Simulation summary

Calculations on an isolated Ar⁰–Ba⁰ atom pair (lowest state found, impact parameter b = 0, vs. Ecm) with scalar-relativistic CCSD(T) (remark: not checked against measurements) yield a minimum interatomic separation R_min in a collision at 1000 eV of 0.601 Å and a minimum interatomic separation R_min in a collision at 3000 eV of 0.4093 Å.

Calculations on an isolated S⁰–Sb⁰ atom pair (lowest state found, impact parameter b = 0, vs. Ecm) with scalar-relativistic Hartree-Fock (remark: not checked against measurements) yield a minimum interatomic separation R_min in a collision at 1000 eV of 0.578 Å and a minimum interatomic separation R_min in a collision at 3000 eV of 0.3887 Å.

Calculations on the reaction Hf(SCH3)* + Cl* + CH3SH(g) → Hf(SCH3)2* + HCl(g) at a top Hf atom (originally bonded to 4 O and 3 Cl) on surface-chlorinated monoclinic HfO2(-111) (Cl coverage: 9.2 atoms/nm²) (surface area of 1.31 nm² per cell) with RPBE//r2SCAN+rVV10 (remark: not checked against measurements; includes the strain of a crowded layer; may include a rearrangement of the surface) yield an energy of reaction for ligand uptake of 0.76 eV.

With optB88-vdW//rev-vdW-DF2, we obtain for surface-bound SiHCl3 on IrSi (011) in the b < a < c axis setting, Si-terminated (remark: the same calculation in rev-vdW-DF2 missed its lab check) an adsorption energy, with more negative values meaning stronger binding of -0.55 eV and a ΔEf (vs. HCl(g), SiH4(g), H2(g)) of -3.04 eV.

Calculations on the reaction CHNH* → HCN* + H* on Si-terminated PtSi(011) (axes b < a < c) with rev-vdW-DF2 yield a N-H separation at the saddle point for the dissociating bond of 1.78 Å, a ν_imag of the transition state (magnitude, slab frozen) of 575 cm-1, a net charge on the adsorbate at the saddle point (Bader partitioning) of -0.90 e and a zero-point energy correction to the forward activation energy of -0.21 eV.

With r2SCAN+rVV10//rev-vdW-DF2, we obtain for cyclo[CCCH2CHCHCHCHCH] adsorbed on Cu(111) (remark: the same calculation in rev-vdW-DF2 missed its lab check) a formation energy (reference species: CH4(g), H2(g)) of 10.93 eV.

Calculations on the gas-phase association complex of WCl5 and SiH(OSiH3)3 preceding formation of W(Si(OSiH3)3)Cl4 with loss of HCl (doublet; second reactant: a molecular model of a hydride; surface modeled: silica) with ωB97X-D3(BJ) yield an entropy relative to the separated reactants at 298 K and 1 bar of -199.2 J/(mol K), a tungsten–oxygen interatomic distance for the additional bond joining the reactants of 2.22 Å, a Mayer bond order of the additional W–O bond between the two reactants of 0.31, an overall charge on the first reactant's atoms by Hirshfeld (stockholder) partitioning of -0.04 e and a net unpaired spin population on the atoms from the first reactant of 0.97.

Calculations on ZB Al0.67Sc0.33N containing 4.17% boron (cation basis) (fully relaxed, single Al30Sc16B2N48 SQS) with DFT (LDA) (remark: not checked against measurements) yield a lattice parameter a of 4.465 Å.